crystal  case  method  remark  result
chlorine–tantalum neutral-atom pair in isolation  lowest electronic state found, head-on collision, by centre-of-mass energy  scalar-relativistic Hartree-Fock  not checked against measurements; lacks spin-orbit coupling, which matters here  minimum approach distance at an energy of 1 eV 1.803 angstrom; minimum approach distance at an energy of 3 eV 1.731 angstrom; minimum approach distance at an energy of 10 eV 1.573 angstrom; minimum approach distance at an energy of 30 eV 1.354 angstrom; minimum approach distance at an energy of 100 eV 1.073 angstrom
an isolated pair of neutral Cl and Sn atoms  lowest electronic state found, head-on collision, by centre-of-mass energy  scalar-relativistic ωB97M-V  not checked against measurements  minimum approach distance at an energy of 1000 eV 0.582 angstrom; minimum approach distance at an energy of 3000 eV 0.3928 angstrom
an isolated pair of neutral Nb and Mo atoms  lowest electronic state found, head-on collision, by centre-of-mass energy  scalar-relativistic MP2  not checked against measurements  minimum approach distance at an energy of 100 eV 1.107 angstrom; minimum approach distance at an energy of 300 eV 0.902 angstrom; minimum approach distance at an energy of 1000 eV 0.666 angstrom; minimum approach distance at an energy of 3000 eV 0.4728 angstrom
magnesium–scandium neutral-atom pair in isolation  lowest electronic state found, head-on collision, by centre-of-mass energy  scalar-relativistic PBE0  not checked against measurements  minimum approach distance at an energy of 1 eV 2.269 angstrom; minimum approach distance at an energy of 3 eV 1.949 angstrom; minimum approach distance at an energy of 10 eV 1.541 angstrom; minimum approach distance at an energy of 30 eV 1.222 angstrom; minimum approach distance at an energy of 100 eV 0.908 angstrom; minimum approach distance at an energy of 300 eV 0.628 angstrom
lithium–antimony neutral-atom pair in isolation  lowest electronic state found, head-on collision, by centre-of-mass energy  scalar-relativistic ωB97M-V  not checked against measurements  minimum approach distance at an energy of 1000 eV 0.3345 angstrom; minimum approach distance at an energy of 3000 eV 0.202 angstrom
yttrium–technetium neutral-atom pair in isolation  lowest electronic state found, head-on collision, by centre-of-mass energy  scalar-relativistic CCSD(T)  not checked against measurements  minimum approach distance at an energy of 10 eV 1.533 angstrom; minimum approach distance at an energy of 30 eV 1.356 angstrom; minimum approach distance at an energy of 100 eV 1.124 angstrom; minimum approach distance at an energy of 300 eV 0.905 angstrom; minimum approach distance at an energy of 3000 eV 0.4703 angstrom
vanadium–zinc neutral-atom pair in isolation  lowest electronic state found, head-on collision, by centre-of-mass energy  scalar-relativistic MP2  not checked against measurements  minimum approach distance at an energy of 1000 eV 0.523 angstrom; minimum approach distance at an energy of 3000 eV 0.3648 angstrom
magnesium–technetium neutral-atom pair in isolation  lowest electronic state found, head-on collision, by centre-of-mass energy  scalar-relativistic Hartree-Fock  not checked against measurements  minimum approach distance at an energy of 3000 eV 0.3325 angstrom
an isolated pair of neutral Fe and Ta atoms  lowest electronic state found, head-on collision, by centre-of-mass energy  scalar-relativistic Hartree-Fock  not checked against measurements; lacks spin-orbit coupling, which matters here  minimum approach distance at an energy of 10 eV 1.602 angstrom; minimum approach distance at an energy of 30 eV 1.307 angstrom; minimum approach distance at an energy of 100 eV 1.048 angstrom
an isolated pair of neutral C and Sc atoms  lowest electronic state found, head-on collision, by centre-of-mass energy  scalar-relativistic Hartree-Fock  not checked against measurements  minimum approach distance at an energy of 3000 eV 0.1958 angstrom
ruthenium–lutetium neutral-atom pair in isolation  lowest electronic state found, head-on collision, by centre-of-mass energy  scalar-relativistic PBE0  not checked against measurements  minimum approach distance at an energy of 1 eV 1.716 angstrom; minimum approach distance at an energy of 3 eV 1.652 angstrom; minimum approach distance at an energy of 10 eV 1.525 angstrom; minimum approach distance at an energy of 30 eV 1.359 angstrom; minimum approach distance at an energy of 100 eV 1.138 angstrom; minimum approach distance at an energy of 300 eV 0.928 angstrom
calcium–technetium neutral-atom pair in isolation  lowest electronic state found, head-on collision, by centre-of-mass energy  scalar-relativistic ωB97M-V  not checked against measurements  minimum approach distance at an energy of 1000 eV 0.574 angstrom; minimum approach distance at an energy of 3000 eV 0.393 angstrom
calcium–rubidium neutral-atom pair in isolation  lowest electronic state found, head-on collision, by centre-of-mass energy  scalar-relativistic ωB97M-V  not checked against measurements  minimum approach distance at an energy of 1000 eV 0.551 angstrom; minimum approach distance at an energy of 3000 eV 0.379 angstrom
neon–lead neutral-atom pair in isolation  lowest electronic state found, head-on collision, by centre-of-mass energy  scalar-relativistic r2SCAN  not checked against measurements  minimum approach distance at an energy of 300 eV 0.770 angstrom; minimum approach distance at an energy of 1000 eV 0.540 angstrom; minimum approach distance at an energy of 3000 eV 0.3688 angstrom
an isolated pair of neutral La atoms  lowest electronic state found, head-on collision, by centre-of-mass energy  scalar-relativistic PBE0  not checked against measurements  minimum approach distance at an energy of 1 eV 2.128 angstrom; minimum approach distance at an energy of 3 eV 2.048 angstrom; minimum approach distance at an energy of 10 eV 1.871 angstrom; minimum approach distance at an energy of 30 eV 1.635 angstrom; minimum approach distance at an energy of 100 eV 1.330 angstrom; minimum approach distance at an energy of 300 eV 1.023 angstrom
titanium–thallium neutral-atom pair in isolation  lowest electronic state found, head-on collision, by centre-of-mass energy  scalar-relativistic PBE0  not checked against measurements; lacks spin-orbit coupling, which matters here  minimum approach distance at an energy of 1 eV 2.131 angstrom; minimum approach distance at an energy of 3 eV 1.984 angstrom; minimum approach distance at an energy of 10 eV 1.736 angstrom; minimum approach distance at an energy of 30 eV 1.452 angstrom; minimum approach distance at an energy of 100 eV 1.143 angstrom
krypton–gold neutral-atom pair in isolation  lowest electronic state found, head-on collision, by centre-of-mass energy  scalar-relativistic PBE0  not checked against measurements  minimum approach distance at an energy of 1000 eV 0.707 angstrom; minimum approach distance at an energy of 3000 eV 0.517 angstrom
boron–vanadium neutral-atom pair in isolation  lowest electronic state found, head-on collision, by centre-of-mass energy  scalar-relativistic CCSD(T)  not checked against measurements  minimum approach distance at an energy of 3000 eV 0.1853 angstrom
tin–gold neutral-atom pair in isolation  lowest electronic state found, head-on collision, by centre-of-mass energy  scalar-relativistic CCSD(T)  not checked against measurements  minimum approach distance at an energy of 1 eV 1.983 angstrom; minimum approach distance at an energy of 3 eV 1.903 angstrom; minimum approach distance at an energy of 10 eV 1.742 angstrom; minimum approach distance at an energy of 30 eV 1.536 angstrom; minimum approach distance at an energy of 100 eV 1.273 angstrom; minimum approach distance at an energy of 300 eV 1.020 angstrom
hydrogen–iodine neutral-atom pair in isolation  lowest electronic state found, head-on collision, by centre-of-mass energy  scalar-relativistic MP2  not checked against measurements  minimum approach distance at an energy of 1 eV 1.151 angstrom; minimum approach distance at an energy of 3 eV 1.091 angstrom; minimum approach distance at an energy of 10 eV 0.960 angstrom; minimum approach distance at an energy of 30 eV 0.778 angstrom; minimum approach distance at an energy of 100 eV 0.543 angstrom; minimum approach distance at an energy of 300 eV 0.3613 angstrom
nitrogen–chlorine neutral-atom pair in isolation  lowest electronic state found, head-on collision, by centre-of-mass energy  scalar-relativistic PBE0  not checked against measurements  minimum approach distance at an energy of 1000 eV 0.3228 angstrom; minimum approach distance at an energy of 3000 eV 0.1928 angstrom
an isolated pair of neutral O and Ca atoms  lowest electronic state found, head-on collision, by centre-of-mass energy  scalar-relativistic r2SCAN  not checked against measurements  minimum approach distance at an energy of 1 eV 1.320 angstrom; minimum approach distance at an energy of 3 eV 1.265 angstrom; minimum approach distance at an energy of 10 eV 1.133 angstrom; minimum approach distance at an energy of 30 eV 0.952 angstrom; minimum approach distance at an energy of 100 eV 0.744 angstrom; minimum approach distance at an energy of 300 eV 0.560 angstrom
tellurium–tantalum neutral-atom pair in isolation  lowest electronic state found, head-on collision, by centre-of-mass energy  scalar-relativistic LDA  not checked against measurements  minimum approach distance at an energy of 300 eV 0.991 angstrom; minimum approach distance at an energy of 1000 eV 0.742 angstrom; minimum approach distance at an energy of 3000 eV 0.548 angstrom
helium–barium neutral-atom pair in isolation  lowest electronic state found, head-on collision, by centre-of-mass energy  scalar-relativistic r2SCAN  not checked against measurements  minimum approach distance at an energy of 1 eV 2.068 angstrom; minimum approach distance at an energy of 3 eV 1.720 angstrom; minimum approach distance at an energy of 10 eV 1.356 angstrom; minimum approach distance at an energy of 30 eV 1.021 angstrom; minimum approach distance at an energy of 100 eV 0.717 angstrom; minimum approach distance at an energy of 300 eV 0.4878 angstrom
an isolated pair of neutral Lu and Hf atoms  lowest electronic state found, head-on collision, by centre-of-mass energy  scalar-relativistic LDA  not checked against measurements  minimum approach distance at an energy of 300 eV 0.965 angstrom; minimum approach distance at an energy of 1000 eV 0.745 angstrom; minimum approach distance at an energy of 3000 eV 0.568 angstrom
boron–oxygen neutral-atom pair in isolation  lowest electronic state found, head-on collision, by centre-of-mass energy  scalar-relativistic Hartree-Fock  not checked against measurements  minimum approach distance at an energy of 1000 eV 0.1997 angstrom; minimum approach distance at an energy of 3000 eV 0.1054 angstrom
argon–hafnium neutral-atom pair in isolation  lowest electronic state found, head-on collision, by centre-of-mass energy  scalar-relativistic Hartree-Fock  not checked against measurements; lacks spin-orbit coupling, which matters here  minimum approach distance at an energy of 1 eV 2.577 angstrom; minimum approach distance at an energy of 3 eV 2.126 angstrom; minimum approach distance at an energy of 10 eV 1.752 angstrom; minimum approach distance at an energy of 30 eV 1.433 angstrom; minimum approach distance at an energy of 100 eV 1.098 angstrom
palladium–rhenium neutral-atom pair in isolation  lowest electronic state found, head-on collision, by centre-of-mass energy  scalar-relativistic LDA  not checked against measurements; lacks spin-orbit coupling, which matters here  minimum approach distance at an energy of 1 eV 1.813 angstrom; minimum approach distance at an energy of 3 eV 1.744 angstrom; minimum approach distance at an energy of 10 eV 1.599 angstrom; minimum approach distance at an energy of 30 eV 1.407 angstrom; minimum approach distance at an energy of 100 eV 1.175 angstrom
an isolated pair of neutral W and Re atoms  lowest electronic state found, head-on collision, by centre-of-mass energy  scalar-relativistic PBE0  not checked against measurements  minimum approach distance at an energy of 300 eV 0.979 angstrom; minimum approach distance at an energy of 1000 eV 0.758 angstrom; minimum approach distance at an energy of 3000 eV 0.578 angstrom
rubidium–cesium neutral-atom pair in isolation  lowest electronic state found, head-on collision, by centre-of-mass energy  scalar-relativistic ωB97M-V  not checked against measurements  minimum approach distance at an energy of 1 eV 2.774 angstrom; minimum approach distance at an energy of 3 eV 2.435 angstrom; minimum approach distance at an energy of 10 eV 2.043 angstrom; minimum approach distance at an energy of 30 eV 1.682 angstrom; minimum approach distance at an energy of 100 eV 1.294 angstrom; minimum approach distance at an energy of 300 eV 0.973 angstrom
strontium–lead neutral-atom pair in isolation  lowest electronic state found, head-on collision, by centre-of-mass energy  scalar-relativistic r2SCAN  not checked against measurements; lacks spin-orbit coupling, which matters here  minimum approach distance at an energy of 1 eV 2.393 angstrom; minimum approach distance at an energy of 3 eV 2.202 angstrom; minimum approach distance at an energy of 10 eV 1.897 angstrom; minimum approach distance at an energy of 30 eV 1.591 angstrom; minimum approach distance at an energy of 100 eV 1.261 angstrom
helium–mercury neutral-atom pair in isolation  lowest electronic state found, head-on collision, by centre-of-mass energy  scalar-relativistic CCSD(T)  not checked against measurements  minimum approach distance at an energy of 1000 eV 0.3081 angstrom; minimum approach distance at an energy of 3000 eV 0.1873 angstrom